{"formula": "NbC", "sg": "Fm-3m", "case": "interstitial F, most stable site, F takes a site of C and pushes that atom out, F next to 6 Nb and 4 C, host C displaced off the lattice sites", "xc": "DFT-r2SCAN", "minimum F-Nb distance [Å]": 2.30, "minimum F-C distance [Å]": 2.52, "off-center displacement of F from the vacancy at the nearest ideal C site [Å]": 0.35}